hydroxylated hexagonal La₂O₃(0001) surface at a coverage of 10.0 OH nm⁻², surface O atom (bonded to H and 2 La, and to Al of the adsorbate; donating an H bond to O; 0.1 Å above the adsorbate-free surface's top heavy atom) beside the adsorbed product of the step O-AlMe2* + H2O → O-AlMe(OH)* + CH4 (earlier: AlMe3 monomer binds at O-H and loses Me as CH4), adsorption density 0.83 nm⁻²; PBEsol ΔSCF on r2SCAN+rVV10 geometries (remark: its lab check passed, but had no case like this; one of several forms of this termination; the surface is metastable, as it has a lower form; the substrate's O line converged slowly; the product may have lower forms; a little less sure, as it converged slowly); XPS chemical shift of O 1s from the substrate component: 2.92 eV
Al₂O₃ on InGaZnO₄ (both amorphous), O atom (bonded to 1 H at 0.97 Å, 1 Ga at 2.08 Å, 1 Zn at 2.23 Å and 1 In at 2.26 Å; bonded to the added H; 0.9 Å into the amorphous InGaZnO4 from the interface) at an O vacancy with added H and F (charge +2; 0.6 Å into the amorphous InGaZnO4 from the interface) in a stack; r2SCAN ΔSCF on HSE06 geometries (remark: atoms' shifts narrowly missed their lab check; one small model of the interface; includes a wider rearrangement of the stack; an unsure alignment); O 1s CLS vs. mean BE inside defect-free a-InGaZnO₄: 1.93 eV
HfO2/SiO2 on Si0.75Ge0.25(001) strained to Si, O atom (bonded to 1 Si at 1.57 Å and 1 Hf at 2.10 Å with an angle of 139°; 2.6 Å from the defect's centre; 1.8 Å into the amorphous SiO2 from the SiO2/HfO2 interface nearest the channel's lower face) at interstitial H (charge -1; 2.0 Å into the amorphous SiO2 from the Si0.75Ge0.25/SiO2 interface at the channel's lower face) in a stack; r2SCAN ΔSCF on HSE06 geometries (remark: atoms' shifts narrowly missed their lab check; one small model of the interface; the alloy is an ordered stand-in; atoms move off their sites); XPS binding-energy shift of O 1s from the same atom's defect-free value: -2.38 eV
Si₄O₅N₂-on-silicon system with (001) substrate orientation, O atom (bonded to 1 B at 1.37 Å and 1 Si at 1.66 Å with an angle of 144°; bonded to the added B; 5.4 Å into the amorphous Si4O5N2 from the interface) at a Si dangling bond (backed by two N and one O) with B in place of the Si (charge 0; 4.0 Å into the amorphous Si4O5N2 from the interface) in a stack; PBEsol ΔSCF on HSE06 geometries (remark: atoms' shifts narrowly missed their lab check; one small model of the interface); O 1s CLS vs. mean BE inside defect-free a-Si₄O₅N₂: 0.33 eV; initial-state contribution to the O 1s core-level shift relative to the mean line position inside defect-free amorphous Si₄O₅N₂: 0.37 eV; final-state relaxation component of the oxygen 1s photoemission shift from the average line inside the amorphous Si₄O₅N₂ before the defect is introduced: -0.04 eV